HSE06 predicts that NiZnGa in Pmmm has a formation energy of -0.3 eV/atom. MACE-MPA-0 (machine-learned potential) predicts that GaPOSeS2 in P1 has a formation energy of -0.8 eV/atom. rVV10 predicts that AsSb3STe5 in R3m has a formation energy of -0.1 eV/atom. TM gives TaHfMoP$_3$ in R3 a formation energy of -1.0 eV/atom. GGA-PBEsol gives TiZrSn$_2$As$_2$ in P4mm a formation energy of -0.5 eV/atom. MACE-MPA-0 (machine-learned potential) predicts that rhombohedral LaCuO$_3$ has a formation energy of -2.2 eV/atom. rVV10 predicts that MgBi$_2$Te$_4$ in R-3m has a formation energy of -0.4 eV/atom. HSE06 predicts that AgAlGeSe$_2$S$_2$ in C2 has a formation energy of -0.6 eV/atom. r2SCAN+rVV10 predicts that Mg$_2$Au$_4$Se$_3$S$_5$ in P1 (remark: doubtful: it includes the strain energy of another functional's geometry) has a formation energy of -0.5 eV/atom. vdW-DF3-opt2 predicts that HfZrSSe$_2$Te in P1 has a formation energy of -1.3 eV/atom. WC gives TlPF$_4$ in C2 a formation energy of -2.1 eV/atom. MACE-MPA-0 (machine-learned potential) gives AgTlSe$_2$ in R-3m a formation energy of -0.2 eV/atom.